decomposition of adsorbed CH3OH to adsorbed CH3 and adsorbed OH on Ir(111) with 7.8 preadsorbed Cl atoms per nm² (lateral cell area: 1.03 nm²) was studied in harmonic transition-state theory on optB88-vdW//rev-vdW-DF2 (remark: the same calculation in rev-vdW-DF2 missed its lab check on clean surfaces' barriers; the search may have missed a lower arrangement of the layer; a lower path, on which other bonds change too, may exist), where its log10 of the reactive sticking coefficient at 300 °C, neglecting site blocking by the layer equals -21.3.

The reaction Si-O + CH3OH → Si-OCH3 + H-O of one molecule with one Si-O bond in methylated silica glass (SiCOH) with equal numbers of methyl groups and Si atoms (simulation cell Si22C22O33H66) (at a typical Si–O–Si linkage of 132°, breaking bond 1.62 Å, target Si bonded to 3 O and 1 C, leaving O to 2 Si) was studied in r2SCAN+rVV10 (remark: the glass is a bond-switching model), where its ΔE_ZPE (free gas + empty glass → pre-reactive complex) equals 0.04 eV, its zero-point correction to ETS, with the free gas and the empty glass as reference equals -0.06 eV and its ZPVE contribution to the reaction energy ΔEr (w.r.t. the gas-phase reactant and guest-free glass) equals 0.06 eV.

A defect pair of Sn at the Ga position and Li at the Zn position in monoclinic InGaZnO4 (IGZO) (space group P2/m, No. 10) (Ga and Zn ordered in rows, charge +1, spin 1/2, about C1 symmetry, nucleus: Ga with 5 O at 1.85 to 2.12 Å, 1.97 Å from the atom with the most spin) was studied in hybrid DFT (HSE06) (remark: the isotropic part lacks core polarization), where its ⁶⁹Ga isotropic hyperfine coupling equals -65.3 MHz and its ⁶⁹Ga anisotropic hyperfine parameter b (A∥ = a + 2b) equals -1.06 MHz.

Within r2SCAN+rVV10, AlN:B,Lu (16.7 and 16.7 cat%, respectively), layered hexagonal structure with the layers fixed flat (fully relaxed Al32B8Lu8N48 supercell, one special quasi-random structure) is found to have a cell volume divided by the number of cation sites of 21.40 Å^3 and an axial ratio of 1.420.

Within ωB97M-V/SMD//B3LYP-D4, the first transition state in the aqueous cleavage of the Ga-O bond of Ga(OH)2(H2O)-OZn(OH)(H2O)2 (a cluster model of an oxide of In, Ga, Zn or Sn, such as IGZO or ITO) by HF (3 further explicit waters, etchant at 1 mol/L, a path on which the metal first binds the new group; at this point: Ga-F forms) is found to have a forming-bond Ga–F Wiberg index of 0.14.

A Ga atom (bonded to 4 O at 1.86 to 1.90 Å) in amorphous In-Ga oxide (In:Ga = 1:5) (defect-free, quenched sample 7) was studied in r2SCAN with semicore states (remark: such values missed their lab check; a learned potential made the glass), where its quadrupole interaction constant C_Q of the ⁷¹Ga nucleus equals 20.2 MHz.

An O atom (bonded to 2 Ga and 1 Zn; 3.17 Å from the defect) at an O vacancy holding two H (charge 0; as two H on metals; the missing O was bonded to 2 Ga and 1 Zn; nearest metals Ga at 1.8 Å, Zn at 2.0 Å, Zn at 3.0 Å, Zn at 3.1 Å and Ga at 3.2 Å) in amorphous Ga-Zn oxide (Ga:Zn = 1:1) was studied in LAK on r2SCAN geometries (remark: such values missed their lab check; a learned potential made the glass; includes a lasting rearrangement of the glass), where its oxygen-17 quadrupolar coupling C_Q equals 4.35 MHz.

A defect pair of Zr at the Y position and Al at the Y position in bixbyite yttrium oxide (charge +2, C1 symmetry, local vibrational mode: the only one found about its light atoms, mainly a stretch of O-Al) was studied in RPBE at r2SCAN's lattice (remark: its lab check passed, but had no case like this; may lie within the host's longitudinal optical band), where its wave number within the harmonic approximation equals 610 cm-1.